Simulation summary

(10-10) face of AlN whose topmost Al atoms each carry one NH2 and whose topmost N atoms each carry one H, gain peak (mostly the antisymmetric deformation of CH3 bonded to C) in the infrared difference spectrum (after less before, reacting groups only, field normal to the surface, 20 cm-1 line width) of the step N-H* + Hf(NEtMe)4 → N-Hf(NEtMe)3* + HNEtMe, 0.9 nm² supercell / r²SCAN+rVV10 (remark: not checked against measurements; noisy force constants; the product may have lower forms) / infrared intensity gained (per cell, as that of one line of the same height): 3.6 km/mol
the reactant complex of the gas-phase protolysis Sc(Me-amd)3 + N2H4 → Sc(Me-amd)2(NH2NH) + HMe-amd, singlet; HMe-amd: N,N'-dimethylacetamidine, Me-amd: N,N'-dimethylacetamidinate / PBE0-D3(BJ)//ωB97X-D3(BJ) (remark: not checked against measurements) / enthalpy at 298 K relative to the separated reactants: -55.3 kJ/mol
monoclinic HfO2 in P21/c, C on O's site next to La on Hf's site, charge 0, spin 1/2, on the O site with 4 Hf at a mean 2.20 Å, about C1 symmetry, nucleus: Hf with 6 O at 2.02 to 2.21 Å and 1 C at 2.49 Å, 2.49 Å from the atom with the most spin / r²SCAN on HSE06 geometries (remark: the isotropic part lacks core polarization) / isotropic ¹⁷⁷Hf hyperfine coupling a: 77.6 MHz / axial ¹⁷⁷Hf hyperfine coupling b (A∥ = a + 2b): 11.6 MHz
amorphous In-Ga-Zn-O (In:Ga:Zn = 3:2:1), O atom (bonded to 2 In, 1 Ga and 1 Zn at 1.93 to 2.17 Å), sample 3, generated by quenching, no defect introduced / DFT-r2SCAN (remark: such values missed their lab check; a learned potential made the glass) / quadrupole coupling C_Q of ¹⁷O: 2.64 MHz / field-gradient asymmetry η: 0.15
rutile TiO2 in P42/mnm, vacancy of Ti, net spin 0 μB at charge -2 and 1 μB at charge -3, in a metastable form at charge -3 / HISS (remark: one charge is never the lowest (negative U); depends on the cell's size; such values missed their lab check) / vertical photoionization energy (electron release from charge -3): 1.94 eV
WSSe bilayer undergoing AbA BcB → AbA CaC interlayer sliding, layers Se-W-S (lower) and S-W-Se (upper) counted from the bottom, P_⊥ = 2 GPa, sites bottom → top, anions uppercase / DFT (LDA) (remark: not checked against measurements) / 2D elastic constant C11 of one layer: 145.8 N/m / 2D elastic constant C12 of one layer: 27.4 N/m
crystalline silicon (Fd-3m) doped to 1.5×10²¹ cm⁻³ with substitutional vanadium (3.12 atomic percent), without spin-orbit coupling, periodic arrangement of neutral dopant atoms, undoped bulk r2SCAN cell dimensions / DFT-r2SCAN (remark: not checked against measurements; its carriers are neither clearly free nor bound) / shift on doping of the lowest level into which the conduction band edge splits (majority spin): -1.246 eV / spectral weight of the lowest level into which the conduction band edge splits (majority spin): 9 % / shift on doping of the second-lowest level into which the conduction band edge splits (majority spin): 0.143 eV / spectral weight of the second-lowest level into which the conduction band edge splits (majority spin): 61 % / shift on doping of the third-lowest level into which the conduction band edge splits (majority spin): 0.595 eV / spectral weight of the third-lowest level into which the conduction band edge splits (majority spin): 21 %
SiH3 adsorbed on Si-terminated CoSi2(111) precovered with 9.9 Cl per nm², 1.12 nm² cell / rev-vdW-DF2 (remark: the surface itself rearranges; the layer rearranges into a lower form than its reference; an adsorbed state may be short-lived; the layer has a lower arrangement that the search missed; may include a further rebuilding of the surface) / net Bader charge on the adsorbate: 0.22 e / work function change on adsorption: -0.08 eV / highest harmonic wavenumber of the adsorbate: 2209 cm-1